Calculated properties

compound  symmetry  case  theory  remark  result
tetragonal AgAl5MoW  P4/mmm, #123  at the lattice parameters of WMoCuAl5  DFT-r2SCAN  -  density of states within about 0.2 eV of the Fermi energy 0.122 states/eV per atom
B2 YZn  Pm-3m  -  DFT-r2SCAN  doubtful: the average over energy may be far from the value at the Fermi level itself, and can even change the other way  density of states within about 0.4 eV of the Fermi energy 0.785 states/eV per atom
tetragonal zirconium germanate  I41/a, #88  -  DFT-PBEsol  -  C33 323.8 GPa; C44 75.15 GPa; Poisson's ratio (Voigt–Reuss–Hill average) 0.319; longitudinal wave velocity of the polycrystalline aggregate 7.561 km s⁻¹; transverse elastic wave velocity in the polycrystal 3.899 km s⁻¹; Debye characteristic temperature from elastic data 595.3 K
gray antimony (Sb)  -  biaxial ε∥ = -2%, (10-10) plane  DFT-PBE  doubtful  density of states within about 0.2 eV of the Fermi energy 0.108 states/eV per atom; ⟨ρλ⟩ (orientational average) 67.45 10⁻¹⁶ Ω m²